DFT results

Within LAK on r2SCAN geometries, an O atom (bonded to 1 Ga and 2 Zn; 3.91 Å from the defect) at interstitial H (charge -1; as a hydroxyl; nearest metals Zn at 2.6 Å, Zn at 2.6 Å, In at 2.7 Å, Ga at 2.8 Å and Ga at 3.1 Å) in amorphous InGaZnO4 of low density (4.75 g/cm³) (remark: such values missed their lab check; a learned potential made the glass; metals trap two of the electrons, and in HSE06 such forms are almost never as stable as charge +1) is found to have a quadrupole coupling C_Q of ¹⁷O of 4.14 MHz.